We ran rev-vdW-DF2 with spin-orbit coupling on 2L α-In2Se3 (AcBbA/BcCaB, tetrahedral sides inward) (registry given bottom first, anions in caps, symmetric dual-gate FET doping, electronic T = 300 K, frozen ions, top-minus-bottom vacuum offset with both sides extrapolated to the slab center (halfway between the outermost atoms)) (remark: the same calculation in r2SCAN+rVV10 missed its lab check) and found that its Δφ (3×10¹³ holes/cm²) is -0.6 mV, its Δφ (1×10¹³ holes/cm²) is -2.4 mV, its Δφ (0.3×10¹³ holes/cm²) is -5.7 mV, its electrostatic potential step without doping is -10.7 mV, its electrostatic potential jump at a sheet electron density of 0.3×10¹³ cm⁻² is -11.9 mV and its electrostatic potential jump at a sheet electron density of 1×10¹³ cm⁻² is -14.3 mV.
We ran rev-vdW-DF2 on a van der Waals stack of 3 MoS2 monolayers in an AbA–CaC–AbA arrangement (registry given bottom first, anions in caps, symmetric dual-gate FET doping, electronic T = 300 K, frozen ions, top-minus-bottom vacuum offset with both sides extrapolated to the slab center (halfway between the outermost atoms)) (remark: the same calculation in r2SCAN+rVV10 missed its lab check) and found that its Δφ (3×10¹³ holes/cm²) is 0.0 mV, its Δφ (1×10¹³ holes/cm²) is 0.0 mV, its Δφ (0.3×10¹³ holes/cm²) is 0.0 mV, its electrostatic potential step without doping is 0.0 mV, its electrostatic potential jump at a sheet electron density of 0.3×10¹³ cm⁻² is 0.0 mV and its electrostatic potential jump at a sheet electron density of 1×10¹³ cm⁻² is 0.0 mV.
When an AbA BcB-stacked MoSe2 bilayer at 0° twist (registry given bottom first, anions in caps, symmetric dual-gate FET doping, electronic T = 300 K, frozen ions, top-minus-bottom vacuum offset with both sides extrapolated to the slab center (halfway between the outermost atoms)) is calculated with DFT-LDA (remark: the same calculation in r2SCAN+rVV10 missed its lab check), the Δφ (3×10¹³ holes/cm²) is -59.2 mV, the Δφ (1×10¹³ holes/cm²) is -66.1 mV, the Δφ (0.3×10¹³ holes/cm²) is -68.7 mV, the electrostatic potential step without doping is -69.9 mV, the electrostatic potential jump at a sheet electron density of 0.3×10¹³ cm⁻² is -66.2 mV and the electrostatic potential jump at a sheet electron density of 1×10¹³ cm⁻² is -58.3 mV.
When a 4-layer stack of BN in Ab Bc Ab Bc stacking (registry given bottom first, anions in caps, symmetric dual-gate FET doping, electronic T = 300 K, frozen ions, top-minus-bottom vacuum offset with both sides extrapolated to the slab center (halfway between the outermost atoms)) is calculated with DFT-LDA (remark: the same calculation in r2SCAN+rVV10 missed its lab check), the Δφ (3×10¹³ holes/cm²) is 22.8 mV, the Δφ (1×10¹³ holes/cm²) is 64.6 mV, the Δφ (0.3×10¹³ holes/cm²) is 112.4 mV and the electrostatic potential step without doping is 151.6 mV.
We ran r²SCAN+rVV10 on a 3-layer stack of WS2 in AbA BcB AbA stacking (sites lettered from the bottom, anions in capitals, doped by two symmetric gates, carriers at 300 K, atoms held fixed, steps are vacuum above minus below, each extrapolated to the plane midway between the outermost atoms) (remark: this method missed its lab check) and found that its Δφ (3×10¹³ holes/cm²) is 0.0 mV, its Δφ (1×10¹³ holes/cm²) is 0.0 mV, its Δφ (0.3×10¹³ holes/cm²) is 0.0 mV, its electrostatic potential step without doping is 0.0 mV, its electrostatic potential jump at a sheet electron density of 0.3×10¹³ cm⁻² is 0.0 mV and its electrostatic potential jump at a sheet electron density of 1×10¹³ cm⁻² is 0.0 mV.
We ran rev-vdW-DF2 on an antiparallel bilayer of MoSe2 on WSe2 in AbA CbC stacking (sites lettered from the bottom, anions in capitals, strained to a common lattice, doped by two symmetric gates, carriers at 300 K, atoms held fixed, steps are vacuum above minus below, each extrapolated to the plane midway between the outermost atoms) (remark: the same calculation in r2SCAN+rVV10 missed its lab check) and found that its Δφ (3×10¹³ holes/cm²) is -111.0 mV, its Δφ (1×10¹³ holes/cm²) is -70.4 mV, its Δφ (0.3×10¹³ holes/cm²) is -49.9 mV, its electrostatic potential step without doping is -38.9 mV, its electrostatic potential jump at a sheet electron density of 0.3×10¹³ cm⁻² is -52.5 mV and its electrostatic potential jump at a sheet electron density of 1×10¹³ cm⁻² is -80.4 mV.
When bilayer GaSe (parallel, AbbA BccB stacking) (registry given bottom first, anions in caps, symmetric dual-gate FET doping, electronic T = 300 K, frozen ions, top-minus-bottom vacuum offset with both sides extrapolated to the slab center (halfway between the outermost atoms)) is calculated with r²SCAN+rVV10 (remark: this method missed its lab check), the Δφ (3×10¹³ holes/cm²) is -11.2 mV, the Δφ (1×10¹³ holes/cm²) is -14.9 mV, the Δφ (0.3×10¹³ holes/cm²) is -16.8 mV, the electrostatic potential step without doping is -17.7 mV, the electrostatic potential jump at a sheet electron density of 0.3×10¹³ cm⁻² is -14.3 mV and the electrostatic potential jump at a sheet electron density of 1×10¹³ cm⁻² is -7.4 mV.
We ran DFT-LDA on a 4-layer stack of H-MoTe2 in AbA BcB CaC AbA stacking (sites lettered from the bottom, anions in capitals, doped by two symmetric gates, carriers at 300 K, atoms held fixed, steps are vacuum above minus below, each extrapolated to the plane midway between the outermost atoms) (remark: the same calculation in r2SCAN+rVV10 missed its lab check) and found that its Δφ (3×10¹³ holes/cm²) is -68.0 mV, its Δφ (1×10¹³ holes/cm²) is -132.4 mV, its Δφ (0.3×10¹³ holes/cm²) is -182.4 mV, its electrostatic potential step without doping is -209.1 mV, its electrostatic potential jump at a sheet electron density of 0.3×10¹³ cm⁻² is -191.1 mV and its electrostatic potential jump at a sheet electron density of 1×10¹³ cm⁻² is -153.6 mV.
When a 3-layer stack of InSe in AbbA BccB AbbA stacking (sites lettered from the bottom, anions in capitals, doped by two symmetric gates, carriers at 300 K, atoms held fixed, steps are vacuum above minus below, each extrapolated to the plane midway between the outermost atoms) is calculated with rev-vdW-DF2 (remark: the same calculation in r2SCAN+rVV10 missed its lab check), the Δφ (3×10¹³ holes/cm²) is 0.0 mV, the Δφ (1×10¹³ holes/cm²) is 0.0 mV, the Δφ (0.3×10¹³ holes/cm²) is 0.0 mV, the electrostatic potential step without doping is 0.0 mV, the electrostatic potential jump at a sheet electron density of 0.3×10¹³ cm⁻² is 0.0 mV and the electrostatic potential jump at a sheet electron density of 1×10¹³ cm⁻² is 0.0 mV.
When an R-type MoSi2N4 bilayer with AbBcBbA BcCaCcB stacking (registry given bottom first, anions in caps, symmetric dual-gate FET doping, electronic T = 300 K, frozen ions, top-minus-bottom vacuum offset with both sides extrapolated to the slab center (halfway between the outermost atoms)) is calculated with rev-vdW-DF2 with spin-orbit coupling (remark: the same calculation in r2SCAN+rVV10 missed its lab check), the Δφ (3×10¹³ holes/cm²) is 14.1 mV, the Δφ (1×10¹³ holes/cm²) is 42.5 mV, the Δφ (0.3×10¹³ holes/cm²) is 91.9 mV, the electrostatic potential step without doping is 135.6 mV, the electrostatic potential jump at a sheet electron density of 0.3×10¹³ cm⁻² is 82.0 mV and the electrostatic potential jump at a sheet electron density of 1×10¹³ cm⁻² is 37.2 mV.